Computed values

Formula & Space group & Case & Theory & E_form [eV] \\
\hline
MnNi6Zn & P-6m2 & neutral Ni vacancy (site 1 of 2), 24-atom cell, from the pure elements & MACE-MPA-0 (machine-learned potential) & 1.33 \\
HHfITe & R3m, rhombohedral & neutral iodine-on-tellurium antisite, 28-atom supercell, referenced to the pure elements & MACE-MPA-0+D3(BJ) (machine-learned potential) & -0.55 \\
Al4Co2TaTi & Pmm2, orthorhombic & neutral vacancy on the titanium sublattice, 32-atom supercell, referenced to the pure elements & r2SCAN+rVV10 & 3.71 \\
Nb2SnTi & P42/mmc, tetragonal & neutral vacancy on the tin sublattice, 32-atom supercell, referenced to the pure elements & DFT-r2SCAN & 4.41 \\